Simulation summary

Crystal	Case	Method	Remark	Ru 3d5/2 CLS relative to the substrate component [eV]
bare RuAl (110) substrate	surface Ru atom (bonded to 6 Al and 4 Ru, and to O and C of the adsorbate; 0.1 Å above the adsorbate-free surface's top heavy atom; one of 2 alike) beside reacted Cr(CO)6 (split into C5CrO5 (on Al and Ru) and CO (on Al and Ru)), adsorption density 1.00 nm⁻²	PBEsol ΔSCF on r2SCAN+rVV10 geometries	its lab check passed, but had no case like this; other products may be lower	0.23